orthorhombic ZrHf<sub>2</sub>N<sub>4</sub> [Cmcm, orthorhombic]
functional: the study of doping limits (r²SCAN, against HSE06's band edges)
n-type doping limit below the CBM: -1.49 eV
p-type pinning energy relative to the VBM: 0.37 eV